DFT results

Calculations on KZnAs (No. 194) (300 K) with r²SCAN+rVV10 yield a lattice thermal conductivity (k<sub>L</sub>) of 4.4 W m⁻¹ K⁻¹, an isotope-pure lattice thermal conductivity (LTC) of 4.5 W m⁻¹ K⁻¹, a polycrystalline lattice thermal conductivity (100 nm grain size) of 3.1 W m⁻¹ K⁻¹, a lattice thermal diffusivity of 2.8 mm²/s, a volumetric specific heat at constant volume of 1.54 MJ/(m³ K) and an anharmonic linewidth/frequency (heat-capacity-weighted, %) of 2.1.
With DFT-r2SCAN, we obtain for CuAu-ordered GaAlAs<sub>2</sub> (No. 115) a (∂E<sub>g</sub>/∂T)_V at 300 K of -0.31 meV/K, a constant-volume zero-point band-gap renormalisation of -51 meV and an electron-phonon renormalization of the band gap at 300 K (fixed lattice) of -117 meV.
With DFT-r2SCAN, we obtain for Zr3N4 (Pnma) (at 600 K) a κ<sub>lat</sub> (a axis) of 2.0 W m⁻¹ K⁻¹, a lattice thermal conductivity κ<sub>l</sub> in the b direction of 4.3 W m⁻¹ K⁻¹ and a lattice thermal conductivity κ<sub>l</sub> in the c direction of 2.4 W m⁻¹ K⁻¹.
With DFT-r2SCAN, we obtain for Mn5Ge3 (P63/mcm) (at 600 K) a percentage ratio of third-order to harmonic forces under classical thermal sampling of 24, a four-phonon scattering as a percentage of all scattering of heat-carrying phonons of 19 and a percentage of lattice thermal conductivity from wave-like tunnelling of 21.